aqueous cleavage of the Si-Si bond of SiH(OSiH3)(SiH3)-SiH3 (a cluster model of silicon's native oxide) by water, in pure water, 3 extra waters treated explicitly, associative pathway other than the most favorable one found
functional: ωB97M-V/SMD//B3LYP-D4
remark: this method missed its lab check
Gibbs free energy barrier at 25 °C (largest rise from the reactants or any preceding minimum): 106.3 kJ/mol

the aqueous cleavage of the Si-O bond of Si(OH)2F-OH by F⁻, 3 further explicit waters, etchant at 1 mol/L, an alternative to the lowest path found, associative path
functional: ωB97M-V/C-PCM//B3LYP-D4
remark: this method missed its lab check
Gibbs free energy barrier at 25 °C (largest rise from the reactants or any preceding minimum): 75.4 kJ/mol

hydrolytic cleavage of the Si–H bond in SiF3-H in liquid water, neat H₂O, associative path, 3 added explicit H₂O
functional: ωB97M-V/SMD//B3LYP-D4
remark: this method missed its lab check
Gibbs free energy barrier at 25 °C (largest rise from the reactants or any preceding minimum): 64.2 kJ/mol
log10 of the Eyring rate constant per bond (s⁻¹) in pure water at 25 °C: 1.5

aqueous-phase hydrolysis of the Ge-Si linkage by H3O⁺ in the GeH2(SiH3)-SiH3 cluster representing SiGe, adduct-free direct pathway, 1 M etchant, 3 added explicit waters
functional: LC-ωPBE-D3(BJ)/SMD//B3LYP-D4
remark: this method missed its lab check; ωB97M-V's barriers for Ge and SiGe are far above those from measured etch rates
Gibbs free energy barrier at 25 °C (largest rise from the reactants or any preceding minimum): 210.9 kJ/mol
log10 of the per-bond transition state theory rate in s⁻¹ at 25 °C in 1 M etchant: -24.1

the aqueous cleavage of the Si-C bond of Si(OSiH3)2(OH)-CH3 (a cluster model of a low-k organosilicate) by HF2⁻, 3 further explicit waters, etchant at 1 mol/L, associative path
functional: ωB97M-V/SMD//B3LYP-D4
remark: this method missed its lab check
Gibbs free energy barrier at 25 °C (largest rise from the reactants or any preceding minimum): 158.8 kJ/mol
log10 of the per-bond transition state theory rate in s⁻¹ at 25 °C in 1 M etchant: -15.0
log k_2 (Eyring, per bond, k_2 in M⁻¹ s⁻¹, 25 °C, infinite dilution): -15.0

reaction Hf(OH)3-OHf(OH)3 + CH3COOH (aq, Hf-O cleavage, HfO2 cluster model), explicit solvation by 3 further H2O, 1 mol dm⁻³ etchant, mechanism in which the metal first coordinates the new ligand
functional: PBE0-D3(BJ)/SMD//B3LYP-D4
remark: this method missed its lab check; the metal has fewer neighbors than in many solids, so may react far more easily than its film; the metal may hold too few waters; ωB97M-V's barriers on metals are below measured ones; forms with a further bridge, which can be much lower, were left out
Gibbs free energy barrier at 25 °C (largest rise from the reactants or any preceding minimum): 47.6 kJ/mol
log10 of the per-bond transition state theory rate in s⁻¹ at 25 °C in 1 M etchant: 4.5

hydrolysis of the Ge–Si bond in the SiGe cluster model GeH(SiH3)(OH)-SiH3 by H2O in aqueous solution, 3 further explicit waters, in pure water, a second alternative to the lowest path found, direct path with no adduct
functional: DLPNO-CCSD(T)/CBS//B3LYP-D4 plus ωB97M-V/SMD solvation
remark: this method missed its lab check; ωB97M-V's barriers for Ge and SiGe are far above those from measured etch rates
Gibbs free energy barrier at 25 °C (largest rise from the reactants or any preceding minimum): 185.9 kJ/mol

the aqueous cleavage of the Si-O bond of SiH(OH)2-OSiH3 (a cluster model of hydrogen silsesquioxane) by H3PO4, 3 further explicit waters, etchant at 1 mol/L, associative path
functional: ωB97M-V/C-PCM//B3LYP-D4
remark: this method missed its lab check
Gibbs free energy barrier at 25 °C (largest rise from the reactants or any preceding minimum): 68.1 kJ/mol
log10 of the per-bond transition state theory rate in s⁻¹ at 25 °C in 1 M etchant: 0.9

aqueous cleavage of the Ge-Ge bond of GeH2(GeH3)-GeH3 (a cluster model of germanium) by two HF, reactants plus 3 explicit H2O, preformed etchant complex conc. 1 M, direct non-adduct route
functional: ωB97M-V/SMD//B3LYP-D4
remark: this method missed its lab check; ωB97M-V's barriers for Ge and SiGe are far above those from measured etch rates
Gibbs free energy barrier at 25 °C (largest rise from the reactants or any preceding minimum): 163.2 kJ/mol
log10 of the pseudo-first-order Eyring rate constant per bond in s⁻¹ at 25 °C and 1 mol/L preassociated etchant: -15.8

the aqueous cleavage of the Ge-O bond of Ge(OH)3-OGe(OH)3 (a cluster model of GeO2) by HO2⁻ (keeping its O-O bond), 3 further explicit waters, etchant at 1 mol/L, associative path
functional: PBE0-D3(BJ)/SMD//B3LYP-D4
remark: this method missed its lab check
Gibbs free energy barrier at 25 °C (largest rise from the reactants or any preceding minimum): 37.0 kJ/mol
log10 of the per-bond transition state theory rate in s⁻¹ at 25 °C in 1 M etchant: 6.3

aqueous cleavage of the Sn-O bond of Sn(OH)3-OGa(OH)2(H2O) (a cluster model of an oxide of In, Ga, Zn or Sn, such as IGZO or ITO) by acid hydrolysis with H3O⁺, 1 M etchant, +3 explicit H2O, hydrolytic cleavage
functional: r²SCAN-D4/SMD//B3LYP-D4
remark: this method missed its lab check; the metal has fewer neighbors than in many solids, so may react far more easily than its film; the metal may hold too few waters; ωB97M-V's barriers on metals are below measured ones; forms with a further bridge, which can be much lower, were left out
Gibbs free energy barrier at 25 °C (largest rise from the reactants or any preceding minimum): 40.7 kJ/mol
log10 of the per-bond transition state theory rate in s⁻¹ at 25 °C in 1 M etchant: 5.7

rupture of the Si–O bond of Si(OSiH3)2(OH)-OSiH3 (a molecular model of SiO2) by H2PO4⁻-assisted water attack in aqueous medium, 3 additional explicit water molecules, 1 M etchant, associative pathway, not the lowest path found
functional: ωB97M-V/C-PCM//B3LYP-D4
remark: this method missed its lab check
Gibbs free energy barrier at 25 °C (largest rise from the reactants or any preceding minimum): 54.6 kJ/mol